First-principles data

When P for Ge in plane 3 (site 4, with 4 Si as neighbours) at a contact of amorphous Ti0.50(Si,Ge)0.50 on Si0.5Ge0.5, sample 2 is calculated with HSE06 + spin-orbit coupling, the energy of segregation from the bulk is -0.29 eV and the ΦBn shift is -0.210 eV.
When a Σ11(113) grain boundary in Rh with substitutional Si at the loose site is calculated with r²SCAN, the per-defect segregation energy is -0.358 eV and the grain-boundary free volume is 1.01 Å.
When O2 on Al(111) at an oxygen coverage of 3/4 ML is calculated with r²SCAN (VASP), the dissociation barrier of O2 is 0.00 eV, the dissociative chemisorption energy ΔE_diss of O2 is -11.1 eV and the electron work function prior to the arrival of O2 is 4.49 eV.
We ran OrbMol (a learned potential, on PBE0 structures) on H3Ge–PH2 bond insertion by AlH and found that its precursor complex binding energy is 5.18 kJ mol⁻¹, its ΔE‡_ins is 119.07 kJ mol⁻¹ and its energy of reaction is -144.92 kJ mol⁻¹.
We ran r²SCAN (our DFT code, relaxing) on a Ru (20-21) grain boundary with S at interstitial site 1 and O at interstitial site 2 and found that its per-defect segregation energy is -1.88 eV, its grain boundary energy (GBE) is -1.49 J/m2, its grain-boundary free volume is 0.977 Å and its area-specific resistance is 0.9537 fΩ m².
When Li hopping along O-Si⁴⁺-O at a Si(001)/SiO2 interface, model B (around 30: Si-O-Si 153° and 157°) at +1.0% strain with charge +1 is calculated with HSE06 (CP2K, on relaxed structures), the site energy difference (final site minus initial site) is -0.153 eV and the migration barrier is 0.298 eV.
We ran r²SCAN on the Ga-doped a-Ti0.33(Si,Ge)0.67/Si0.5Ge0.5 contact (sample 3, dopant on Ge site 4 of the film, next to 3 Ti, 2 Ge and 2 Si) and found that its ΔV (doped − undoped) is 3.04 Å^3, its energy remaining after the dopant is removed is 0.0014 eV and its residual volume change after dopant removal (absolute value) is 0.23 Å^3.
When Sb in a void of the film (site 2, with 4 Zr and 5 Si as neighbours) at a contact of amorphous Zr0.50Si0.50 on Si, sample 2 is calculated with r²SCAN (VASP, unrelaxed), the energy of segregation from the bulk is 1.93 eV and the ΦBn shift is -0.0504 eV.
We ran HSE06 (VASP, on relaxed structures) on Ge hopping along Si³⁺-NH(for O)-Ge(for Si⁴⁺) at a Si(110)/SiO2 interface, model C (across 3: Si-O-Si 130°) at -6.0% strain and found that its defect formation energy relative to the atom in c-Si is 4.70 eV and its site energy difference (final site minus initial site) is -1.64 eV.
We ran the mean of r²SCAN and BEEF-vdW on oxygen on Mo(110) at +1% strain and found that its adsorption energy E_ads of O at 1/4 monolayer is -4.29 eV, its differential Ead of O (θ from 1/4 to 1/2 ML) is -3.99 eV, its differential Ead of O (θ from 1/2 to 1 ML) is -3.46 eV, its work function at 1/4 ML relative to the clean surface is 0.03 eV, its ω⊥ of adsorbed O at θ = 1/4 ML is 474 cm^-1 and its energy to exchange the top two layers with adsorbed oxygen is 0.00 eV atom⁻¹.
When the Σ13(510) Cu GB (variant 2) with S_Cu at the tight site is calculated with PET-MAD (a learned potential), the per-defect segregation energy is -1.33 eV, the grain boundary energy (GBE) is 0.383 J/m2 and the grain-boundary free volume is 0.700 Å.
We ran PET-MAD (a learned potential) on oxygen on Fe(110) at +0.5% strain and found that its adsorption energy E_ads of O at 1/4 monolayer is -4.86 eV, its differential Ead of O (θ from 1/4 to 1/2 ML) is -3.37 eV, its differential Ead of O (θ from 1/2 to 1 ML) is -2.77 eV and its ω⊥ of adsorbed O at θ = 1/4 ML is 478 cm^-1.
We ran PET-MAD (a learned potential) on atomic oxygen on the Zr(0001) surface following a 10 L O2 exposure at 450 K and found that its adsorption energy of the last O atoms added is -6.46 eV and its E_ads,avg(O) is -6.86 eV.
When a Σ3 (110) twist grain boundary in Cu with C substituted at the loose site and S at the tight site is calculated with LDA (CP2K, unrelaxed, minimal basis), the area-specific resistance is 0.8363 fΩ m².
When the Σ5(310) CSL boundary of Mo (cell enlarged 2-fold) hosting S in interstitial cavity 1 is calculated with LDA (CP2K, unrelaxed, minimal basis), the area-specific resistance is 0.5838 fΩ m².
We ran r²SCAN (VASP, relaxed) on the sulfur dopant replacing germanium at film site 2, next to 2 Ni and 3 Ge atoms, in sample 3 of an amorphous Ni0.50Ge0.50 contact to germanium and found that its energy of segregation from the bulk is -1.84 eV, its ΦBn shift is -0.133 eV and its ΔV (doped − undoped) is -3.85 Å^3.
When B hopping along Si²⁺-O-Si⁴⁺ at a Si(001)/SiO2 interface, model A (across 27: Si-O-Si 161°) with charge +1 is calculated with r²SCAN (CP2K, on a learned potential's structure), the defect formation energy relative to the atom in c-Si and an equally charged host is 1.85 eV and the migration barrier is 1.66 eV.
We ran kinetic Monte Carlo on PET-MAD (a learned potential) on atomic oxygen on the Ru(0001) surface following a 1 L O2 exposure at 250 K and found that its oxygen coverage is 0.34 ML.
We ran PET-MAD (a learned potential) on oxygen on +8.3%-strained Re_ML/Pt(111) and found that its adsorption energy E_ads of O at 1/4 monolayer is -6.47 eV, its differential Ead of O (θ from 1/4 to 1/2 ML) is -5.05 eV, its differential Ead of O (θ from 1/2 to 1 ML) is -2.80 eV and its ω⊥ of adsorbed O at θ = 1/4 ML is 388 cm^-1.
We ran PET-MAD (a learned potential) on Bi hopping along Si⁰-Si³⁺-O at a rough Si(001)/SiO2 interface (entry 19: Si-Si 2.35 Å, Si-O-Si 140°) at +6.0% strain and found that its defect formation energy relative to the atom in c-Si is 2.12 eV and its migration barrier is 0.384 eV.
We ran LDA (CP2K, unrelaxed, basis: double-ζ polarised, grid ry: 600, mesh ang: 28, reach ang: 12, transmission mesh ang: 130) on the Mo Σ13(510) GB with interstitial O at site 1 and found that its area-specific resistance is 0.7825 fΩ m².
We ran r²SCAN (VASP, relaxed, k points: 6, spin orbit: False) on In for Si in plane 3 (site 2, with 2 Ge and 2 Si as neighbours) at a contact of amorphous Ti0.50(Si,Ge)0.50 on Si0.5Ge0.5, sample 9 and found that its energy of segregation from the bulk is -0.667 eV, its ΦBn shift is 0.463 eV and its ΔV (doped − undoped) is 4.55 Å^3.
We ran a tunnelling model on HSE06 + spin-orbit coupling on silicon contacted by amorphous Ti0.50Si0.50 (sample 10) with B in place of Si at site 2 of plane 3 (4 neighboring Si atoms) and found that its base-10 logarithm of the contact resistivity in Ω·cm² is -9.05.
When Sb for Si in plane 1 (site 1, with 3 Ti, 2 Ge and 1 Si as neighbours) at a contact of amorphous Ti0.62(Si,Ge)0.38 on Si0.5Ge0.5, sample 3 is calculated with PET-MAD (a learned potential, unrelaxed), the energy of segregation from the bulk is -1.14 eV.
When the Si atom jump along Si(0)–Si(2+)–O (entry 7, d(Si–Si) = 2.40 Å, θ(Si–O–Si) = 136°) in Si(001)/SiO2 interface model A is calculated with HSE06, the defect formation energy relative to the atom in c-Si is 3.24 eV, the site energy difference (final site minus initial site) is -0.328 eV and the migration barrier is 0.826 eV.
When oxygen on Cu(111) at +6% strain is calculated with HSE06 (VASP), the adsorption energy E_ads of O at 1/4 monolayer is -1.23 eV, the differential Ead of O (θ from 1/4 to 1/2 ML) is -0.262 eV, the differential Ead of O (θ from 1/2 to 1 ML) is 1.30 eV and the work function at 1/4 ML relative to the clean surface is 0.93 eV.
We ran PET-MAD (a learned potential) on the S diffusion step along Si³⁺-O-Si⁴⁺ linkage no. 32 (θ(Si-O-Si) = 155°) at the model C (110) Si/SiO2 interface and found that its site energy difference (final site minus initial site) is -0.359 eV and its migration barrier is 0.408 eV.
When Se hopping along O-Si⁴⁺-O in amorphous SiO2, model B (around 110: Si-O-Si 144° and 135°) at -2.1% strain with charge -1 is calculated with PET-MAD (a learned potential), the defect formation energy relative to the atom in c-Si and an equally charged host is 2.99 eV and the migration barrier is 0.652 eV.
When C migration along S_O-Si⁴⁺-O at the Si(110)/SiO2 interface under -5.0% strain (model A, around site 8, Si-O-Si angles 129° and 153°) is calculated with PET-MAD (a learned potential), the defect formation energy relative to the atom in c-Si is 3.45 eV and the site energy difference (final site minus initial site) is 0.816 eV.
When the Si⁰→Si³⁺→O hop of phosphorus in model C of the Si(110)/SiO2 interface (entry 40: Si-Si distance 2.34 Å, Si-O-Si angle 140°) is calculated with PET-MAD (a learned potential), the defect formation energy relative to the atom in c-Si is 2.93 eV and the site energy difference (final site minus initial site) is 1.30 eV.
When the insertion of GeHCl into the ClH2Si–Cl bond is calculated with OrbMol (a learned potential, on PBE0 structures), the precursor complex binding energy is 26.79 kJ mol⁻¹ and the energy of reaction is -91.28 kJ mol⁻¹.
We ran PET-MAD (a learned potential) on a Σ3(112) grain boundary in Rh with B at interstitial site 1 and found that its per-defect segregation energy is -0.843 eV, its grain boundary energy (GBE) is 0.0912 J/m2 and its grain-boundary free volume is 0.405 Å.